crystal, space group, theory, surface energy [J/m²]
B3FeMo4 (101), I4/mcm, r2SCAN, 3.37